DFT results

At the r2SCAN+rVV10 level, Ga2SiTe (I-42d, tetragonal) (calculated at 600 K) shows a frequency ω at which the normalized cumulative κL of 100 nm grains reaches 50% of 55 1/cm and a frequency ω at which the normalized cumulative κL of 100 nm grains reaches 90% of 120 1/cm. According to r2SCAN+rVV10, MgV2O2F8 (C2/m) (at 300 K) has a frequency ω at which the normalized cumulative κL of 100 nm grains reaches 50% of 67 1/cm and a frequency ω at which the normalized cumulative κL of 100 nm grains reaches 90% of 334 1/cm. At the r²SCAN level, Ba2WN3 (P-1) (at 600 K) shows a frequency ω at which the normalized cumulative κL of 100 nm grains reaches 50% of 49 1/cm and a frequency ω at which the normalized cumulative κL of 100 nm grains reaches 90% of 145 1/cm. According to r2SCAN+rVV10, PtSeS (P3m1, trigonal) (calculated at 300 K) has a frequency ω at which the normalized cumulative κL of 100 nm grains reaches 50% of 84 1/cm and a frequency ω at which the normalized cumulative κL of 100 nm grains reaches 90% of 134 1/cm. According to r2SCAN+U, double perovskite Y2CoMnO6 (calculated at 300 K) has a frequency ω at which the normalized cumulative κL of 100 nm grains reaches 50% of 89 1/cm and a frequency ω at which the normalized cumulative κL of 100 nm grains reaches 90% of 261 1/cm. At the r²SCAN level, In2MoO6 (P4_2/mnm, tetragonal) (calculated at 300 K) shows a frequency ω at which the normalized cumulative κL of 100 nm grains reaches 50% of 99 1/cm and a frequency ω at which the normalized cumulative κL of 100 nm grains reaches 90% of 202 1/cm. According to r²SCAN, Ba2HfZrN4 (P4mm) (at 300 K) has a frequency ω at which the normalized cumulative κL of 100 nm grains reaches 50% of 94 1/cm and a frequency ω at which the normalized cumulative κL of 100 nm grains reaches 90% of 448 1/cm. At the r²SCAN level, La2P3N7 (C2/c, monoclinic) (calculated at 300 K) shows a frequency ω at which the normalized cumulative κL of 100 nm grains reaches 50% of 103 1/cm and a frequency ω at which the normalized cumulative κL of 100 nm grains reaches 90% of 483 1/cm. According to r²SCAN, Ca4BiPO (I4mm, tetragonal) (calculated at 300 K) has a frequency ω at which the normalized cumulative κL of 100 nm grains reaches 50% of 56 1/cm and a frequency ω at which the normalized cumulative κL of 100 nm grains reaches 90% of 288 1/cm. At the r2SCAN+rVV10 level, CuSn2As3 (Cc, monoclinic) (calculated at 300 K) shows a frequency ω at which the normalized cumulative κL of 100 nm grains reaches 50% of 51 1/cm and a frequency ω at which the normalized cumulative κL of 100 nm grains reaches 90% of 105 1/cm. According to r2SCAN+U, Ca2Mn(PO4)2·2H2O (P-1, triclinic) (calculated at 600 K) has a frequency ω at which the normalized cumulative κL of 100 nm grains reaches 50% of 83 1/cm and a frequency ω at which the normalized cumulative κL of 100 nm grains reaches 90% of 249 1/cm. At the r²SCAN level, Sr2YCu2AlO7 (Ima2, orthorhombic) (calculated at 600 K) shows a frequency ω at which the normalized cumulative κL of 100 nm grains reaches 50% of 91 1/cm and a frequency ω at which the normalized cumulative κL of 100 nm grains reaches 90% of 534 1/cm. According to r²SCAN, V9S8 (P1) (at 300 K) has a frequency ω at which the normalized cumulative κL of 100 nm grains reaches 50% of 78 1/cm and a frequency ω at which the normalized cumulative κL of 100 nm grains reaches 90% of 157 1/cm. At the r²SCAN level, BaAuF6 (P-1) (at 300 K) shows a frequency ω at which the normalized cumulative κL of 100 nm grains reaches 50% of 54 1/cm and a frequency ω at which the normalized cumulative κL of 100 nm grains reaches 90% of 203 1/cm. According to r²SCAN, Cu2MgSiSe3S (Cm) (at 300 K) has a frequency ω at which the normalized cumulative κL of 100 nm grains reaches 50% of 44 1/cm and a frequency ω at which the normalized cumulative κL of 100 nm grains reaches 90% of 106 1/cm. At the r2SCAN+rVV10 level, InS (P6_3/mmc, hexagonal) (calculated at 300 K) shows a frequency ω at which the normalized cumulative κL of 100 nm grains reaches 50% of 61 1/cm and a frequency ω at which the normalized cumulative κL of 100 nm grains reaches 90% of 99 1/cm. At the r²SCAN level, Gd3AlVS7 (P6_3, hexagonal) (calculated at 600 K) shows a frequency ω at which the normalized cumulative κL of 100 nm grains reaches 50% of 41 1/cm and a frequency ω at which the normalized cumulative κL of 100 nm grains reaches 90% of 143 1/cm. At the r2SCAN+rVV10 level, Sc2CF2 (P-3m1, trigonal) (calculated at 600 K) shows a frequency ω at which the normalized cumulative κL of 100 nm grains reaches 50% of 140 1/cm and a frequency ω at which the normalized cumulative κL of 100 nm grains reaches 90% of 365 1/cm. According to r²SCAN, Zn3ScGaO6 (R3m, rhombohedral) (calculated at 300 K) has a frequency ω at which the normalized cumulative κL of 100 nm grains reaches 50% of 107 1/cm and a frequency ω at which the normalized cumulative κL of 100 nm grains reaches 90% of 241 1/cm. At the r2SCAN+U level, Cu2FeAsO6 (P1, triclinic) (calculated at 300 K) shows a frequency ω at which the normalized cumulative κL of 100 nm grains reaches 50% of 94 1/cm and a frequency ω at which the normalized cumulative κL of 100 nm grains reaches 90% of 222 1/cm. At the r²SCAN level, Heusler alloy Ru2TiGe (calculated at 300 K) shows a frequency ω at which the normalized cumulative κL of 100 nm grains reaches 50% of 149 1/cm and a frequency ω at which the normalized cumulative κL of 100 nm grains reaches 90% of 224 1/cm. At the r²SCAN level, Rb3TlIn2O6 (C2/m) (at 600 K) shows a frequency ω at which the normalized cumulative κL of 100 nm grains reaches 50% of 65 1/cm and a frequency ω at which the normalized cumulative κL of 100 nm grains reaches 90% of 152 1/cm. According to r2SCAN+U, Rb2CoO3 (Cmce, orthorhombic) (calculated at 300 K) has a frequency ω at which the normalized cumulative κL of 100 nm grains reaches 50% of 42 1/cm and a frequency ω at which the normalized cumulative κL of 100 nm grains reaches 90% of 209 1/cm. According to r²SCAN, Ba3CuPtO6 (C2/c, monoclinic) (calculated at 300 K) has a frequency ω at which the normalized cumulative κL of 100 nm grains reaches 50% of 62 1/cm and a frequency ω at which the normalized cumulative κL of 100 nm grains reaches 90% of 179 1/cm. According to r²SCAN, Ag2CoCr2S6 (C2/m, monoclinic) (calculated at 300 K) has a frequency ω at which the normalized cumulative κL of 100 nm grains reaches 50% of 93 1/cm and a frequency ω at which the normalized cumulative κL of 100 nm grains reaches 90% of 179 1/cm. At the r²SCAN level, EuPS3 (P21/c) (at 600 K) shows a frequency ω at which the normalized cumulative κL of 100 nm grains reaches 50% of 33 1/cm and a frequency ω at which the normalized cumulative κL of 100 nm grains reaches 90% of 59 1/cm. According to r²SCAN, Al4SnS7 (Pmn21) (at 600 K) has a frequency ω at which the normalized cumulative κL of 100 nm grains reaches 50% of 45 1/cm and a frequency ω at which the normalized cumulative κL of 100 nm grains reaches 90% of 185 1/cm. At the r²SCAN level, Ba2GaNbO6 (Fm-3m, cubic) (calculated at 300 K) shows a frequency ω at which the normalized cumulative κL of 100 nm grains reaches 50% of 112 1/cm and a frequency ω at which the normalized cumulative κL of 100 nm grains reaches 90% of 321 1/cm. According to r²SCAN, pyrochlore Tm2Ru2O7 (calculated at 600 K) has a frequency ω at which the normalized cumulative κL of 100 nm grains reaches 50% of 58 1/cm and a frequency ω at which the normalized cumulative κL of 100 nm grains reaches 90% of 379 1/cm. At the r²SCAN level, CaLu2O4 (Fd-3m, cubic) (calculated at 600 K) shows a frequency ω at which the normalized cumulative κL of 100 nm grains reaches 50% of 63 1/cm and a frequency ω at which the normalized cumulative κL of 100 nm grains reaches 90% of 148 1/cm. At the r2SCAN+U level, Fe4O3F5 (Cmcm) (at 600 K) shows a frequency ω at which the normalized cumulative κL of 100 nm grains reaches 50% of 96 1/cm and a frequency ω at which the normalized cumulative κL of 100 nm grains reaches 90% of 268 1/cm. At the r2SCAN+rVV10 level, GeO (Pca2_1, orthorhombic) (calculated at 300 K) shows a frequency ω at which the normalized cumulative κL of 100 nm grains reaches 50% of 62 1/cm and a frequency ω at which the normalized cumulative κL of 100 nm grains reaches 90% of 141 1/cm.